{"formula": "TiRu5Si4(101) slab", "sg": "#123", "case": "d_slab = 8.6 Å", "xc": "DFT-r2SCAN", "avg. NN distance r_NN [angstrom]": 2.421, "film thickness (nucleus to nucleus) [angstrom]": 7.818, "shortest interatomic distance [angstrom]": 2.346}